Cs2NaVF6 (R-3m): theory against experiment

### Lattice constant c
| source | value | notes |
|---|---|---|
| r2SCAN | 30.31 Å | calculated |
| PBEsol | 30.34 Å | calculated |
| expt. | 30.4 Å | 12L elpasolite, Cs2NaCrF6 type |
| expt. | 30.48 Å | Cs2NaCrF6 type, powder diffraction |

### Lattice constant a
| source | value | notes |
|---|---|---|
| r2SCAN | 6.261 Å | calculated |
| PBEsol | 6.225 Å | calculated |
| expt. | 6.267 Å | 12L elpasolite, Cs2NaCrF6 type |
| expt. | 6.24 Å | Cs2NaCrF6 type, powder diffraction |